Simulation summary

Formula  Case  Functional  Remark  Result
Si (silicon)  substitutional Zn adjacent to a C interstitial defect, charge -1, spin 1/2, about C2v symmetry, nucleus: Si with 1 Zn at 2.29 Å and 3 Si at 2.32 to 2.33 Å, 3.5 Å from the atom with the most spin, mean of 2 alike  HSE  a lower, rearranged state exists  Voronoi spin population of the atom 0.035 electrons; integrated s spin density inside the atomic PAW sphere 0.006 electrons; site-projected net spin of p character (PAW sphere) 0.013 electrons
zinc-blende silicon carbide  Cl replacing C, 3C polytype, charge +2, spin 1/2, about Td symmetry, nucleus: Si with 4 C at 1.87 to 1.90 Å, 3.13 Å from the atom with the most spin, mean of 12 alike  r²SCAN on HSE06 geometries  the cell is far too small for this state  Voronoi spin population of the atom 0.010 electrons